{"formula": "PtMoS4", "sg": "P2/m", "case": "at 1 GPa", "xc": "rev-vdW-DF2", "volume [Å³ per atom]": 18.1}
{"formula": "TaOTe", "sg": "Pmn21", "case": "at 5 GPa", "xc": "PBEsol", "longest distance from O to its first shell of neighbours [Å]": 2.037, "change in volume [%]": -3.729}
{"formula": "NbTaLiKO6", "sg": "R3", "xc": "LDA", "remark": "doubtful: it includes the strain energy of another functional's geometry", "energy of formation [eV per atom]": -2.96}
{"formula": "ZrHf3CAs3", "sg": "Amm2", "xc": "r²SCAN", "remark": "doubtful: it includes the strain energy of another functional's geometry", "energy of formation [eV per atom]": -1.06}
{"formula": "CuZn3Sn2", "sg": "Pmm2", "xc": "LDA", "volume [Å³ per atom]": 18.0}
{"formula": "Al4Ni3Pt", "sg": "P4/mmm", "case": "+1.6% biaxial strain in the (001) plane", "xc": "PBE", "lattice constant a [Å]": 2.960, "lattice constant c [Å]": 11.72, "density [g/cm³]": 7.746, "mean distance to the nearest neighbour [Å]": 2.538, "shortest distance from Pt to its first shell of neighbours [Å]": 2.660, "longest distance from Pt to its first shell of neighbours [Å]": 3.042}
{"formula": "CuCo", "sg": "P-6m2", "xc": "PBE", "bulk modulus [GPa]": 166}
{"formula": "dicopper trioxide", "sg": "Pn-3m", "xc": "LDA", "remark": "without LO-TO splitting", "top optical phonon [cm⁻¹]": 613}
{"formula": "PdCoSbAs", "sg": "Pmm2", "case": "+1.2% biaxial strain in the (001) plane", "xc": "PET-OMAD-S (machine-learned potential)", "volume [Å³ per atom]": 16.9}
{"formula": "SnReS3Se", "sg": "P3m1", "xc": "rVV10", "density [g/cm³]": 6.021, "mean distance to the nearest neighbour [Å]": 2.547, "lattice constant a [Å]": 3.625, "lattice constant c [Å]": 11.63, "mean distance from the Re site to its 6 nearest neighbours [Å]": 2.467}
{"formula": "Co3NiSi8", "sg": "I4/mmm", "case": "-2% biaxial strain in the (001) plane", "xc": "PBE", "volume [Å³ per atom]": 12.8}
{"formula": "CoRhRu2", "sg": "Pmm2", "case": "+1% biaxial strain in the (001) plane", "xc": "PBEsol", "longest distance from Co to its first shell of neighbours [Å]": 2.692, "strain normal to the (001) plane [%]": -0.672}
{"formula": "SnGeO4", "sg": "Pnc2", "xc": "PBEsol", "energy of formation [eV per atom]": -1.71}
{"formula": "lead monoxide", "sg": "Pmn21", "xc": "rev-vdW-DF2", "remark": "doubtful", "lattice constant c [Å]": 3.570, "longest distance from O to its first shell of neighbours [Å]": 2.413}
{"formula": "Mo4Ru", "sg": "I4/mmm", "case": "at 1.5 GPa", "xc": "PBE", "lattice constant a [Å]": 2.704, "lattice constant c [Å]": 21.28, "density [g/cm³]": 10.35, "mean distance to the nearest neighbour [Å]": 2.704, "shortest distance from Ru to its first shell of neighbours [Å]": 2.704, "longest distance from Ru to its first shell of neighbours [Å]": 2.717}
{"formula": "GeSi3O8", "sg": "P3", "case": "+1.6% uniaxial strain along [0001]", "xc": "LAK", "calculated smallest direct gap [eV]": 5.236}